DFT results

| Compound | Space group | Case | Theory | Result |
|---|---|---|---|---|
| antifluorite Ir₂P | - | (111) face, film thickness 9.7 Å | GGA-PBE | work function Φ 5.0 eV |
| BaCO₃ | #62 | (001) face, film thickness 4.4 Å | PBE+D3 | calculated VBM–CBM gap 3.6 eV |